Simulation summary

hexagonal Mn4SnC2As (P-6m2) by HSEsol (remark: not the ground state) => computed energy gap 0.00 eV
SrBr2 (R-3m) by PBE0 => computed energy gap 6.16 eV
ε-Au3In by HISS => computed energy gap 0.00 eV
monoclinic C2H8CoN2O4Te2 (P21/c), 8 GPa by N12 => net spin moment 0.06 μ_B/atom
hexagonal Mn3Ge (P63/mmc) by MS-PBEl => net spin moment 2.45 μ_B/atom; vs experimental value: Mn3Ge (D0_22, I4/mmm): saturation moment per atom = 0.23 μB (298 K, composition Mn3.4Ge)
orthorhombic Fe3Pt2PdNi6 (Pmm2) by HSE12s (remark: doubtful: the cell isn't fully relaxed) => electronic density of states near the Fermi level (within about 0.4 eV) 0.261 states/eV per atom, spin polarization near the Fermi level -25.46 %, maximum local spin moment 3.732 μB
cubic Y4Po3Te (Pm-3m) by PET-MAD-S 1.6 (machine-learned potential) => E_f -1.19 eV atom⁻¹
tetragonal V3In (P4/mmm) by vdW-DF2 => average volume per atom 16.4 Å^3/atom
tetragonal Mn2CoPd9 (I4/mmm), 67% unlike-species pairs, I4/mmm ordering by EV93 => computed energy gap 0.00 eV
monoclinic Zr4N3 (C2/m) by r2SCAN => Debye temperature ΘD from the average sound velocity 553.9 K
hexagonal Bi3Se3O (P63/m) by SevenNet-0 (machine-learned potential) => minimum optical phonon frequency ω_min at the Γ point (imaginary modes negative) -27.90 cm^-1
orthorhombic CaSnO2 (Pmmn) by r2SCAN+rVV10 => onset energy of strong light absorption (abs. coeff. 10/μm) 0.920 eV, reflectance R at λ = 589 nm 8.999 %, optical constant n at 589 nm 1.817, extinction coefficient κ (λ = 589 nm) 0.226, optical constant n at 193 nm 1.774, extinction coefficient κ (λ = 193 nm) 1.303